Computed values

Calculations on the reaction Ru(cymene)(chd)* → Ru(chd)* + cymene* on Ru(0001) precovered with 5.0 O per nm² (1.59 nm² cell, chd: 1,3-cyclohexadiene, cymene: p-cymene) with optB88-vdW//rev-vdW-DF2 (remark: the same calculation in rev-vdW-DF2 missed its lab check on clean surfaces' barriers; any barrier to entering the layer is left out; DFT didn't follow the whole path) yield an ETS relative to the gas-phase reactant of -0.50 eV.

With RPBE//rev-vdW-DF2, we obtain for the reaction MoCp(CO)2(NO)* → Mo(cyclo[CCHCHCHCH])(CO)2(NO)* + H* on Mo(321) precovered with 1.8 (Cp) per nm² (cell cross-section 1.67 nm^2) an ETS relative to the gas-phase reactant of -1.03 eV and an ETS(covered) − ETS(clean), both relative to the gas phase of 0.87 eV.

With RPBE//rev-vdW-DF2, we obtain for the bond-breaking step Ir(CH2CHCH2)3* → Ir(CH2CHCH2)2(CH2CHCH)* + H* on hydrogen-precovered iridium (211), 5.5 H nm⁻² (cell cross-section 1.82 nm^2) (remark: the barrier may be too high, as the path starts above the reactants' lowest state; any barrier to entering the layer is left out) an ETS relative to the gas-phase reactant of -0.14 eV.

With r2SCAN+rVV10//rev-vdW-DF2, we obtain for the reaction Rh(EtCp)(chd)* → Rh(cyclo[CH2CHCHCHCHCH])(EtCp)* + H* on Rh(111) precovered with 7.6 O per nm² (1.57 nm² cell, chd: 1,3-cyclohexadiene) (remark: the same calculation in rev-vdW-DF2 missed its lab check on clean surfaces' barriers; the layer has a lower arrangement that the search missed; counts from the reactant's rearranged layer; the top may be too high, as its layer is in a higher form than the reactant's; the search may have missed a lower arrangement of the layer; any barrier to entering the layer is left out; the slab's lower magnetic state isn't used) an ETS relative to the gas-phase reactant of -1.25 eV.